compound & system & method & remark & result \\
\hline
bare Ru(0001) surface & reaction Ru(tmm)(CO)3 → Ru(tmm)(CO)2* + CO* (Ru(tmm)(CO)3 = tricarbonyl(trimethylenemethane)ruthenium) at a full inhibitor layer of 3-hexyne (bound by hexyne → C6H9* + ½ H2; 3.2 per nm²), less one molecule per cell,, 1.57 nm² cell & rev-vdW-DF2//r2SCAN+rVV10 & not checked against measurements; the inhibitors move aside, over an unknown barrier & E(adsorbed products) − E(separated reactants) -1.69 eV \\
Si$_2$H$_6$* → SiH$_3$SiH$_2$* + H* on Mo(110) precovered with 8.9 Cl/nm² & 1.12 nm² cell & rev-vdW-DF2 & not checked against measurements; an adsorbed state may be short-lived; the layer rearranges into a higher form than its reference, and a lower one may exist & energy of reaction with all species adsorbed separately -0.04 eV \\